crystal & system & method & remark & result \\
\hline
substrate-free SnO$_{2}$ film (tetragonal rutile, P42/mnm) with (110) orientation and 6 layers of cations & 2×1 cell, bare faces, 2 gallium in place of tin and 1 oxygen vacancy per 43 Å² cell, dopants in the first cation layer from the surface & r²SCAN on r²SCAN+rVV10 geometries & not checked against measurements & solution energy (taking up β-Ga2O3 and giving off rutile SnO2) 0.279 eV per Ga; ΔE$_{vac}$(doped) − ΔE$_{vac}$(undoped) with ΔE$_{vac}$ taken as dopant-side face minus far face 0.09 eV \\
substrate-free ZrO$_{2}$ film with a thickness of 6 cation layers, cut parallel to the (100) plane of the polar Pca21 crystal & polar axis: c, supercell: 1×2 (51 Å²), surfaces: bare, defects per supercell: 2 Ga_Zr + 1 V_O, dopant position: outermost cation layer & r²SCAN on r²SCAN+rVV10 geometries & not checked against measurements; the doped film is only metastable & solution energy per Ga from beta-Ga$_{2}$O$_{3}$, precipitating monoclinic ZrO$_{2}$ -0.088 eV per Ga; ΔE$_{vac}$(doped) − ΔE$_{vac}$(undoped) with ΔE$_{vac}$ taken as dopant-side face minus far face 0.39 eV \\
a free-standing (10-10) film of 6 cation layers cut from wurtzite (P63mc) AlN & 3×2 cell, bare, doped with 1 Ga for Al per 92 Å² cell, dopants in the second cation layer & r²SCAN+rVV10 & not checked against measurements & solution energy (taking up wurtzite GaN and giving off wurtzite AlN) 0.005 eV per Ga; ΔE$_{vac}$(doped) − ΔE$_{vac}$(undoped) with ΔE$_{vac}$ taken as dopant-side face minus far face 0.00 eV \\